First-principles data

formula & symmetry & method & result \\
\hline
SrCaAuAs & F-43m & r2SCAN+rVV10 shifted to the HSE06 gap & refractive index at long wavelengths 4.86; electronic permittivity 23.6; refractive index at 589 nm 3.60; onset of direct absorption at 1 per μm 0.89 eV; calculated onset above band gap 0.24 eV; onset of direct absorption at 10 per μm 1.05 eV \\
CaYON & P4/mmm, No. 123 & HSE06 & calculated band gap 1.75 eV \\
sodium plutonium telluride NaPuTe$_{2}$ & R$\bar{3}$m, No. 166 & r2SCAN+rVV10 & calculated band gap 0.00 eV \\
lead europium tin telluride PbEu$_{2}$SnTe$_{4}$ & P4/mmm, No. 123 & r2SCAN+rVV10 & band centre from the valence band top (filled shells, Te 5p) -3.07 eV \\
Rb$_{2}$MoAs$_{2}$O$_{9}$ & P$\bar{1}$, No. 2 & r2SCAN + spin-orbit coupling & valence spin splitting 0.00 meV; valence spin splitting coefficient α 0.00 eV Å; conduction spin splitting 0.00 meV; conduction spin splitting coefficient α 0.00 eV Å \\
K$_{2}$PuSbTe$_{4}$ & P2/m, No. 10 & r2SCAN+rVV10 & hole mass (along b) 4.4 m_e; hole mass (at 2° from a) 6.1 m_e \\
FrScPo$_{2}$ & P6$_{3}$/mmc, No. 194 & r2SCAN+rVV10 & energy above hull 0.0 meV/atom; density 7.34 g/cm³; formation energy with spin-orbit coupling -1.086 eV/atom \\
zinc manganese fluoride ZnMnF$_{5}$ & P2$_{1}$/c, No. 14 & r2SCAN+U & mean Bader basin volume (Zn) 8.9 Å³; mean Bader basin volume (Mn) 7.8 Å³; mean Bader basin volume (F) 13.9 Å³ \\
Ba$_{6}$Sr$_{2}$RhPt intermetallic & Fm$\bar{3}$m, No. 225 & r2SCAN & interband ε2 (0.5 eV) 36; interband ε2 (0.75 eV) 25; interband ε2 (1 eV) 20; interband ε2 (1.25 eV) 19; interband ε2 (1.5 eV) 13; interband ε2 (2 eV) 12 \\
Hf$_{2}$SiP$_{3}$ & P$\bar{4}$m2, No. 115 & r2SCAN & mean Bader basin volume (Hf) 12.5 Å³; mean Bader basin volume (Si) 14.8 Å³; mean Bader basin volume (P) 19.5 Å³ \\
NbRhIr$_{4}$ intermetallic & Cmmm, No. 65 & r2SCAN & interband ε2 (3 eV) 29; interband ε2 (5 eV) 9.7 \\
tetragonal ordered Rb$_{0.5}$K$_{1.5}$Te & #115 & r2SCAN+rVV10 & electrons per atom (filled shells, Te 5p) 5.4; band centre from the valence band top (filled shells, Te 5p) -0.26 eV \\
cesium sodium manganese fluoride Cs$_{2}$NaMnF$_{6}$ & I4/mmm, No. 139 & r2SCAN+U & magnetisation 0.28 T \\
strontium copper chromium telluride SrCuCrTe$_{3}$ & Cmcm, No. 63 & HSE06 & calculated band gap 0.00 eV \\
zirconium silver germanide Zr$_{2}$AgGe$_{2}$ & P4/mbm, No. 127 & r2SCAN & interband ε2 (0.5 eV) 42; interband ε2 (0.75 eV) 31; interband ε2 (1 eV) 25; interband ε2 (1.25 eV) 21; interband ε2 (1.5 eV) 18; interband ε2 (2 eV) 18 \\
Nb15Rh & Pm-3m & r2SCAN & volume 17.7 Å³/atom \\